Computed values

compound  symmetry  case  method  energy difference ΔE with respect to the unstrained lattice [meV atom⁻¹]  average in-plane stress (tensile positive) [GPa]
ordered W$_{0.375}$Mo$_{0.625}$N  P3m1  ε$_{biax}$ = +1% in the (0001) plane  PET-OMat-S (machine-learned potential)  3.127  4.928